Simulation summary

- vacant O site near the amorphous SiO2/monolayer MoS2 interface, site in the amorphous SiO2 film, 7.3 Å off interface 2, CN = 2 (Si): HSE06+D3(BJ) (remark: one site in one model; one charge is only metastable; this method missed its lab check) trap energy above the valence band of 1L MoS2, +1/0 transition -1.11 eV, trap depth ε(+1/0) below the monolayer MoS2 CBM 3.23 eV, Et − Ev (+1/0), a-SiO2 1.63 eV, thermodynamic transition level (+1/0), energy below the conduction band minimum of amorphous SiO2 5.84 eV
- S-vacancy–2F complex near the interface of an amorphous HfO2 overlayer on monolayer MoS2, 1.5 Å inside the MoS2 monolayer, measured from interface 1: TASK (remark: one site in one model; a metastable level in HSE06; the defect moves or rebonds away from this site; includes a wider rearrangement of the stack; involves a charge at which the stack's own anions bond to each other; the same calculation in HSE06 missed its lab check) trap energy above the valence band of 1L MoS2, +2/+1 transition 1.08 eV
- O_i near the a-Al2O3/1L-MoS2 interface, interface 1, depth 5.5 Å into a-Al2O3, CN(Al) = 2 and CN(O) = 1 for charge +1, CN(Al) = 3 for charge -2: HSE06+D3(BJ) (remark: one site in one model; the glass itself may hold the carrier; this method missed its lab check) trap energy above the valence band of 1L MoS2, +1/0 transition 0.12 eV, trap depth ε(+1/0) below the monolayer MoS2 CBM 2.00 eV, Et − Ev (+1/0), a-Al2O3 0.90 eV, thermodynamic transition level (+1/0), energy below the conduction band minimum of amorphous Al2O3 4.54 eV